MACE-MPA-0 (machine-learned potential) run on Ag₅Si (space group P-62m) finished: minimum optical phonon frequency ω_min at the Γ point (imaginary modes negative) = 64.25 1/cm
MACE-MPA-0 (machine-learned potential) run on Zn₂V₂Se₃S₃ (space group Pm) finished: minimum optical phonon frequency ω_min at the Γ point (imaginary modes negative) = 48.03 1/cm
PBEsol run on CsRb₃Gd₄S₈ (space group R-3m) finished: minimum optical phonon frequency ω_min at the Γ point (imaginary modes negative) = 56.24 1/cm
r²SCAN run on TbPtP (space group F-43m) finished: minimum optical phonon frequency ω_min at the Γ point (imaginary modes negative) = 117.1 1/cm
LDA run on RbKNaBi (space group P6₃mc) finished: minimum optical phonon frequency ω_min at the Γ point (imaginary modes negative) = 30.02 1/cm
BEEF-vdW run on La₂CdZnAs₂O₂ (space group P-4m2) finished: minimum optical phonon frequency ω_min at the Γ point (imaginary modes negative) = 56.51 1/cm
PBEsol run on Ta₄Os (space group I4/m) finished: minimum optical phonon frequency ω_min at the Γ point (imaginary modes negative) = 121.6 1/cm
PBEsol run on Na₂AuGaF₆ (space group C2/m) finished: minimum optical phonon frequency ω_min at the Γ point (imaginary modes negative) = 48.75 1/cm
MACE-MPA-0+D3(BJ) (machine-learned potential) run on CaSi₂O₅ (space group Cmcm) finished: minimum optical phonon frequency ω_min at the Γ point (imaginary modes negative) = -205.8 1/cm
MACE-MPA-0 (machine-learned potential) run on Co₄PtMn₃ (space group R3m) finished: minimum optical phonon frequency ω_min at the Γ point (imaginary modes negative) = 42.93 1/cm
PBEsol run on Ti₃MoCo₂Cu₂ (space group P4mm) finished: minimum optical phonon frequency ω_min at the Γ point (imaginary modes negative) = 81.20 1/cm
MACE-MPA-0 (machine-learned potential) run on Fe₂Co₅ (space group Immm) finished: minimum optical phonon frequency ω_min at the Γ point (imaginary modes negative) = 75.87 1/cm